Simulation summary

r²SCAN+U predicts that In5Np2Cl12 [C2/m] has a magnetisation of 0.15 T. r2SCAN gives Ba2Cu7(AsO4)6 [P-1] a magnetisation of 0.023 T. r2SCAN gives Hf₂V₃Mo [No. 166] a magnetisation of 0.015 T and a spin polarisation at Fermi level of 0.0 %. r²SCAN+U+rVV10 gives Mn₂RhO₆ [No. 162] a magnetisation of 0.60 T. r2SCAN gives YbNi₃Ga₂ [No. 191] a magnetisation of 0.031 T and a spin polarisation at Fermi level of -57 %. r2SCAN gives PdAm(IO3)4 [P1] a magnetisation of 0.28 T. r²SCAN+U predicts that MgFe₃O(PO₄)₃ [No. 11] has a magnetisation of 0.25 T. r²SCAN+U gives CsRb₂NpF₆ [No. 12] a magnetisation of 0.19 T. r2SCAN predicts that Y₃RuN [No. 63] has a magnetisation of 0.040 T and a spin polarisation at Fermi level of -37 %. r²SCAN+U gives LiCeF₄ [No. 88] a magnetisation of 0.14 T. r2SCAN predicts that Sc3Co7Ni2 [R-3m] has a magnetisation of 0.73 T and a spin polarisation at Fermi level of -54 %. r²SCAN+rVV10 gives Eu(OH)Br·2H₂O [No. 129] a magnetisation of 0.76 T.